First-principles data

- orthorhombic Pd-Sn compound PdSn<sub>4</sub> (Ccce, no. 68), (001) face, thickness t = 9.8 Å: PBEsol work function 4.4 eV
- cubic ordered Al<sub>0.75</sub>In<sub>0.25</sub>Sb (P-43m, no. 215): PBE polycrystalline shear wave velocity 2.422 km s⁻¹, Debye characteristic temperature from elastic data 253.7 K
- orthorhombic ordered Sn<sub>0.5</sub>Ge<sub>0.5</sub>Se (Pmc2<sub>1</sub>, no. 26), free-standing 2D crystal, layer number N = 1: LDA effective mass of electrons 0.31 m_0
- rhombohedral BiSbSeTe<sub>2</sub> (R3m, no. 160), free-standing 2D crystal, layer number N = 1: HSE06@PBE (remark: doubtful) conduction band minimum below the vacuum level 4.2 eV